| crystal | space group | theory | result |
|---|---|---|---|
| monoclinic Pu2CrCs2S6 | C2/m | r2SCAN+rVV10 | site moments (Cr) 2.85 μB; site moments (Pu) 4.40 μB |
| monoclinic Ti3La6O5Se9 | C2/m | r2SCAN meta-GGA | formation energy -2.65 eV/atom |
| VW3Cr2B4 | Amm2 | r2SCAN meta-GGA | elastic constant (C11) 583 GPa; elastic constant (C12) 203 GPa; elastic constant (C13) 208 GPa; elastic constant (C22) 629 GPa; elastic constant (C23) 184 GPa; elastic constant (C33) 597 GPa |
| hexagonal Ga2O3 | P63/mmc | r2SCAN meta-GGA | nearest neighbours (Ga–O) 1.82 Å |
| BaRhGe3 | I4mm | r2SCAN meta-GGA | formation energy -0.59 eV/atom |
| monoclinic Sc2CeLi3Se6 | C2/m | r2SCAN meta-GGA | energy above hull 16 meV/atom; cohesive energy 4.51 eV/atom; density 4.50 g/cm³ |
| Ga4TeSe3 | P63mc | r2SCAN+rVV10 | bulk modulus 30 GPa |
| orthorhombic Au3Ag2Cu3 | Immm | r2SCAN meta-GGA | calculated band gap with spin-orbit coupling 0.00 eV |
| rhombohedral V4InSe8 | R-3m | r2SCAN meta-GGA | magnetic moment 0.00 μB/atom |
| ScNiRhSi2 | I-4m2 | r2SCAN meta-GGA | nearest neighbours (Si–Si) 2.31 Å; nearest neighbours (Ni–Si) 2.32 Å; nearest neighbours (Rh–Si) 2.32 Å; nearest neighbours (Sc–Si) 2.95 Å |
| YbCdP2O7 | P-1 | HSE06 hybrid DFT | calculated band gap 1.06 eV |
| trigonal Al2Ti4CO | P-3m1 | r2SCAN meta-GGA | mean Bader charge (Ti) 1.29 e; mean Bader charge (Al) -0.81 e; mean Bader charge (C) -2.04 e; mean Bader charge (O) -1.50 e |